* K2AgYBr6 (P21/c): r2SCAN + SOC VB spin splitting 0.00 meV, spin-splitting parameter α of the valence band 0.00 eV Å, CB spin splitting 0.00 meV, conduction-band spin-splitting coefficient α 0.00 eV Å
* barium tetraborate (Pmn21): r2SCAN + SOC VB spin splitting 12 meV, CB spin splitting 8 meV, conduction-band spin-splitting coefficient α 0.08 eV Å
* CsIBr2 (R-3m): r2SCAN + SOC VB spin splitting 0.00 meV, spin-splitting parameter α of the valence band 0.00 eV Å, CB spin splitting 0.00 meV, conduction-band spin-splitting coefficient α 0.00 eV Å
* Cs2Hg2I4Br2·H2O (Pc): r2SCAN + SOC VB spin splitting 22 meV, spin-splitting parameter α of the valence band 0.29 eV Å, CB spin splitting 0.00 meV, conduction-band spin-splitting coefficient α 0.08 eV Å
* Sr4CeHfO8 (P2/m): r2SCAN + SOC VB spin splitting 0.00 meV, spin-splitting parameter α of the valence band 0.00 eV Å, CB spin splitting 0.00 meV, conduction-band spin-splitting coefficient α 0.00 eV Å
* Cs4Sn2Te7 (C2/c): r2SCAN + SOC VB spin splitting 0.00 meV, spin-splitting parameter α of the valence band 0.00 eV Å, CB spin splitting 0.00 meV, conduction-band spin-splitting coefficient α 0.00 eV Å
* CdGeI4 (C2/m): r2SCAN + SOC VB spin splitting 0.00 meV, spin-splitting parameter α of the valence band 0.00 eV Å, CB spin splitting 0.00 meV, conduction-band spin-splitting coefficient α 0.00 eV Å
* aluminum antimonide (P42/mnm): r2SCAN + SOC VB spin splitting 0.00 meV, spin-splitting parameter α of the valence band 0.00 eV Å, CB spin splitting 0.00 meV, conduction-band spin-splitting coefficient α 0.00 eV Å
* C15H10N4O2 (P-1): r2SCAN + SOC VB spin splitting 0.00 meV, spin-splitting parameter α of the valence band 0.00 eV Å, CB spin splitting 0.00 meV, conduction-band spin-splitting coefficient α 0.00 eV Å
* C5H12AlN (P21/c): r2SCAN + SOC VB spin splitting 0.00 meV, spin-splitting parameter α of the valence band 0.00 eV Å, CB spin splitting 0.00 meV, conduction-band spin-splitting coefficient α 0.00 eV Å
* Rb2As2Se3S (P1): r2SCAN + SOC VB spin splitting 58 meV, CB spin splitting 5 meV, conduction-band spin-splitting coefficient α 0.06 eV Å
* Rb2SrGeCl6 (P21/c): r2SCAN + SOC VB spin splitting 0.00 meV, spin-splitting parameter α of the valence band 0.00 eV Å, CB spin splitting 0.00 meV, conduction-band spin-splitting coefficient α 0.00 eV Å
* Zr3Pd4Sb4 (I-42m): r2SCAN + SOC VB spin splitting 0.00 meV, spin-splitting parameter α of the valence band 0.08 eV Å, CB spin splitting 0.00 meV, conduction-band spin-splitting coefficient α 0.08 eV Å
* TlAg2GaS4 (I-4): r2SCAN + SOC VB spin splitting 16 meV, spin-splitting parameter α of the valence band 0.20 eV Å, CB spin splitting 0.00 meV, conduction-band spin-splitting coefficient α 0.12 eV Å
* PbSn(PO4)2 (P21/c): r2SCAN + SOC VB spin splitting 0.00 meV, spin-splitting parameter α of the valence band 0.00 eV Å, CB spin splitting 0.00 meV, conduction-band spin-splitting coefficient α 0.00 eV Å
* Rb2HCl (R-3m): r2SCAN + SOC VB spin splitting 0.00 meV, spin-splitting parameter α of the valence band 0.00 eV Å, CB spin splitting 0.00 meV, conduction-band spin-splitting coefficient α 0.00 eV Å
* WMoSe2S2 (P-6m2): r2SCAN + SOC VB spin splitting 0.00 meV, CB spin splitting 24 meV
* HgGaSBr (P3m1): r2SCAN + SOC VB spin splitting 17 meV, CB spin splitting 0.00 meV
* ThGeI6 (P-31m): r2SCAN + SOC VB spin splitting 0.00 meV, spin-splitting parameter α of the valence band 0.00 eV Å, CB spin splitting 0.00 meV, conduction-band spin-splitting coefficient α 0.00 eV Å
* Sr4Ga(CN2)N3 (P21/c): r2SCAN + SOC VB spin splitting 0.00 meV, spin-splitting parameter α of the valence band 0.00 eV Å, CB spin splitting 0.00 meV, conduction-band spin-splitting coefficient α 0.00 eV Å
* Bi2MgTe4 (R-3m): r2SCAN + SOC VB spin splitting 0.00 meV, spin-splitting parameter α of the valence band 0.00 eV Å, CB spin splitting 0.00 meV, conduction-band spin-splitting coefficient α 0.00 eV Å
* C18H30N4O8S2 (P-1): r2SCAN + SOC VB spin splitting 0.00 meV, spin-splitting parameter α of the valence band 0.00 eV Å, CB spin splitting 0.00 meV, conduction-band spin-splitting coefficient α 0.00 eV Å
* Zr(SeO4)2 (Pnma): r2SCAN + SOC VB spin splitting 0.00 meV, spin-splitting parameter α of the valence band 0.00 eV Å, CB spin splitting 0.00 meV, conduction-band spin-splitting coefficient α 0.00 eV Å
* IrV3O9 (C2/c): r2SCAN + SOC VB spin splitting 0.00 meV, spin-splitting parameter α of the valence band 0.00 eV Å, CB spin splitting 0.00 meV, conduction-band spin-splitting coefficient α 0.00 eV Å